With MS2, we obtain for the neutral germanium vacancy (site 6 of 7) in SiGe₇ in #8 (32-atom supercell, Ge-rich conditions) (remark: doubtful: it includes the strain energy of another functional's geometry) a formation energy of 2.80 eV.
Calculations on neutral interstitial nitrogen in LaIn₂N₃ in #164 (supercell size: 24 atoms) with PBE (remark: doubtful: the moment doesn't fit the electron count, so bands are partly filled on this k-mesh) yield a net spin moment of the cell of 0.868 μB and a largest spin moment on one atom of 0.193 μB.
Calculations on a substitutional cadmium impurity at the indium site in a sheet of InGaO₂ (doped with 25% cadmium) with PBEsol+D3(BJ) (remark: doubtful) yield a work function of 4.23 eV.
Calculations on TaWMoP₃ in #156 with PET-OMat-S (machine-learned potential) yield a bulk modulus of 212 GPa.